Q: What does a mean-field microkinetic model on r²SCAN+rVV10//rev-vdW-DF2 (worse than guessing on published processes) give for thermal ALD of Ru on Ru(10-11) from Ru(tmm)(CO)3, then H2O (doses: 10 Pa for 2 s then 100 Pa for 10 s, with 5 s purges, tmm: trimethylenemethane) (remark: this model missed its lab check; the model has no sink for the precursor's carbon, so any that stays limits growth; no growth of Ru, with solid C favoured; that may be false, as this functional puts deposition too far uphill)?
A: The net per-cycle Ru growth at 100 °C is 0.00 atoms/nm² and the net per-cycle Ru growth at 200 °C is 0.00 atoms/nm².